DFT results

compound  case  theory  remark  lowest unoccupied level of the slab's upper half (relative to vacuum) [eV]
rearranged NH2/NH-terminated amorphous Si3N4 after adsorption of 3.4 HF/nm²  1.16 nm² cell  r²SCAN+rVV10  a rebuilt layer, which a real surface needn't reach; one patch of a glass that a learned potential made; the starting surface has a lower form  -0.85